Calculated properties

Si_i near the SiO₂/Si₃N₄ interface, 1.8 Å into the amorphous SiO2 from interface 1, bonded to 1 N + 2 O + 1 Si at charge +2, bonded to 2 O + 2 Si at charge 0 by HSE06 (remark: one site in one model; a metastable level; includes a wider rearrangement of the stack; the defect moves or rebonds away from this site; not converged with the cell's size; this method missed its lab check) => (+2/+1) charge transition level above the a-Si₃N₄ VBM 1.96 eV, trap level (+2/+1) below E_C of a-Si₃N₄ 2.48 eV, (+2/+1) charge transition level above the a-SiO₂ VBM 4.37 eV, trap level (+2/+1) below E_C of a-SiO₂ 3.10 eV